Calculated properties

a shorted capacitor of tetragonal (P42/nmc) HfO2 (100) between RuAl(110) electrodes, 8 cation planes thick, clamped to the polar phase's lattice, pseudocubic indices, fourfold axis in the plane along the polar phase's long axis, CsCl-type RuAl strained to fit the film, abrupt single-domain model
functional: r2SCAN+rVV10
remark: not checked against measurements
lower principal value of the electrode's lattice-mismatch strain when fitted to the film (positive if stretched): 1.1 %
principal strain ε_max of the electrode constrained to the film lattice (negative if compressive): 3.0 %

short-circuited IrAl(001)/Zn0.67Mg0.33O(0001)/IrAl(001) capacitor with a wurtzite film and Ir-terminated electrodes, 8-cation-plane alloy film, zigzag-chain minority-cation order, CsCl-type IrAl strained to match, abrupt contacts, single-domain state
functional: r2SCAN+rVV10
remark: not checked against measurements
lower principal value of the electrode's lattice-mismatch strain when fitted to the film (positive if stretched): -6.2 %
principal strain ε_max of the electrode constrained to the film lattice (negative if compressive): -2.5 %